Computed values

formula & symmetry & system & theory & remark & result \\
\hline
amorphous HfO$_2$ with 6.7×10¹⁴ OH/cm² & - & reaction O-H* + Ru(EtCp)(NC4H4) → O-Ru(NC4H4)* + EtCpH (Ru(EtCp)(NC4H4) = (ethylcyclopentadienyl)(pyrrolyl)ruthenium), 1.19 nm² cell, gas at 10 Pa & transition-state theory on r2SCAN+rVV10 & this method missed its lab check on sticking probabilities; one patch of a glass that a learned potential made; with estimated vibrations & log₁₀ of the net reaction rate per surface site (s⁻¹) at 150 °C, side reactions ignored -14.9; log₁₀ of the net reaction rate per surface site (s⁻¹) at 250 °C, side reactions ignored -9.6; log₁₀ of the net reaction rate per surface site (s⁻¹) at 350 °C, side reactions ignored -6.6; log₁₀ of the net reaction rate per surface site (s⁻¹) at 450 °C, side reactions ignored -5.8 \\
aqueous conversion of [Pb(NO3)2(H2O)2] (roughly pentagonal pyramidal, singlet, ligand bound by 4 O) to [Pb(NO3)2(H2O)] (square pyramidal, singlet, ligand bound by 4 O) & - & balanced by liquid water; ligand, in any protonation state: nitrate & PBE0-D3(BJ)/SMD//B3LYP-D4 with no outer waters & not checked against measurements; a structure keeps a stray imaginary mode & standard Gibbs free energy change at 25 °C -0.8 kJ mol⁻¹ \\
pseudomorphic Ru on Hf(0001) & - & - & RPBE & the same calculation in r2SCAN+rVV10 missed its lab check on wetting; the slab's magnetism may be an artefact & differential formation energy per atom of monolayer 1, unstrained bulk metal reference (wetting if negative) -0.08 eV; formation energy per atom of monolayer 2 relative to the unstrained bulk metal 1.55 eV; formation energy per atom of monolayer 3 relative to the unstrained bulk metal 0.68 eV; change in surface energy on adding the first monolayer, relative to the bulk metal -0.13 J/m²; cohesive energy per atom of the first monolayer on the substrate, including film–substrate bonding, vs. free atoms (positive = bound) 6.05 eV; energy cost per atom of placing the first monolayer in the second layer, with the substrate's top layer above it -0.32 eV \\
activated complex for boron diffusion into the (111) face of copper & - & 2.0 B atoms/nm², between its most stable site on the surface and that up to 2.15 Å deep & rev-vdW-DF2 & - & maximum host-atom displacement Δr$_{max}$ 1.01 Å; elastic strain energy stored in the host lattice 1.29 eV \\
gas-phase reaction SbEt3 → SbEt2 + Et & - & - & a collision-limit estimate on r2SCAN-D4//PBE0-D3(BJ) & not checked against measurements & common logarithm of an upper bound on the high-pressure-limit rate constant in s⁻¹ at 200 °C -3.0; common logarithm of an upper bound on the high-pressure-limit rate constant in s⁻¹ at 300 °C 1.1; common logarithm of an upper bound on the high-pressure-limit rate constant in s⁻¹ at 400 °C 3.9 \\
Ni$_3$Si & Pm$\bar{3}$m, no. 221 & $\mathrm{F_{i}}$, under 1 bar of F2, if no compound forms & RPBE on rescaled r2SCAN geometries & not checked against measurements & log10 of the equilibrium concentration of dissolved F in atoms per host atom at 100 °C -30.5; log10 of the equilibrium concentration of dissolved F in atoms per host atom at 400 °C -18.8; log10 of the equilibrium concentration of dissolved F in atoms per host atom at 800 °C -13.3 \\
amorphous InGaZnO4 (cooled at 270 K/ps) & - & O atom (bonded to 3 In at 2.11 to 2.15 Å), defect-free, quenched sample 1 & HSE06 on r2SCAN geometries & such values missed their lab check; a learned potential made the glass; the sign means little, as η is near 1 & NQCC C_Q for ¹⁷O 4.88 MHz \\
W & Im$\bar{3}$m, no. 229 & large single-layer 2D island on the (110) terrace, unreconstructed, Wulff shape at 0 K from the step along [1-10], the step along [1-11] and the step along [001] & r2SCAN+rVV10 on rescaled PBEsol geometries & this method missed its lab check & island aspect ratio (maximum width/minimum width) 1.47; island perimeter fraction of [1$\bar{1}$0]-oriented steps 6 %; island perimeter fraction of [1$\bar{1}$1]-oriented steps 84 %; island perimeter fraction of [001]-oriented steps 10 % \\
V_O + NH complex near the a-Al$_2$O$_3$/a-InGaZnO$_4$ interface & - & 0.2 Å into the amorphous InGaZnO4 from interface 1 & DFT-HSE06 & one site in one model; a metastable level; the glass itself may hold the carrier; the passivant doesn't stay bonded at the defect; includes a wider rearrangement of the stack; an unsure charge correction; this method missed its lab check & (+3/+2) charge transition level above the VBM of amorphous InGaZnO$_4$ 2.14 eV \\
baddeleyite (ZrO$_2$) & - & $\mathrm{F_{O}}$, charge 0, spin 1/2, on the O site with 3 Zr at a mean 2.09 Å, about C1 symmetry, nucleus: Zr with 7 O at 2.03 to 2.29 Å, 3.95 Å from the atom with the most spin & DD-PBE0 on HSE06 geometries & hardly checked against measurements for such a metal; the orbital term is left out, and may be large; the isotropic part lacks core polarization & ⁹¹Zr anisotropic hyperfine coupling constant b (A∥ = a + 2b) 0.86 MHz \\
gaseous MnCl & - & name: manganese monochloride & binary-encounter-Bethe (BEB) theory on Hartree-Fock orbitals with an ωB97M-V threshold & not checked against measurements; Hartree-Fock's electronic state may differ from DFT's & peak value of the total electron ionisation cross-section Q$_{ion}$ 7.12 Å²; energy of the electron-impact ionisation cross-section maximum 64 eV \\
Cl-loss channel forming SnI$_3$⁻ in DEA to gaseous SnClI$_3$ & - & - & r2SCAN-D4//ωB97X-D3(BJ) & not checked against measurements & thermodynamic energy threshold E$_{thr}$ at 0 K -0.47 eV \\